Computed values

When Bi on Mo's site in 2H-MoTe2 (space group P63/mmc) (with the pure elements as reservoirs) is calculated with DFT-HSE06 (remark: a hybrid suits this metal reservoir poorly; not checked against measurements), the formation energy (E<sub>F</sub> = E<sub>g</sub>/2) is 3.72 eV, the most stable charge state with the Fermi level at midgap is -1 e, the energy of formation for net charge +1 with the electron chemical potential at the VBM is 3.49 eV, the energy of formation for net charge 0 with the electron chemical potential at the VBM is 3.77 eV, the energy of formation for net charge -1 with the electron chemical potential at the VBM is 4.33 eV and the energy of formation for net charge -2 with the electron chemical potential at the VBM is 5.17 eV.